{"compound": "monoclinic gallia", "system": "Tc-on-Ga substitution, charge +3, spin 1/2, on the Ga site with 4 O at a mean 1.84 Å, about Cs symmetry, nucleus: Ga with 6 O at 1.87 to 2.18 Å, 3.35 Å from the atom with the most spin", "method": "PBEsol on HSE06 geometries", "remark": "the isotropic part lacks core polarization", "A_iso(⁶⁹Ga) [MHz]": 15.7, "⁶⁹Ga anisotropic hyperfine parameter b (A∥ = a + 2b) [MHz]": 1.53}
{"compound": "wurtzite GaN", "space_group": "P63mc", "system": "Li on Ga's site next to Sn on Ga's site, charge 0, spin 1/2, about C1 symmetry, nucleus: Ga with 4 N at 1.92 to 1.95 Å, 1.94 Å from the atom with the most spin", "method": "HSE06", "remark": "the isotropic part lacks core polarization", "A_iso(⁶⁹Ga) [MHz]": -102, "⁶⁹Ga anisotropic hyperfine parameter b (A∥ = a + 2b) [MHz]": -0.76}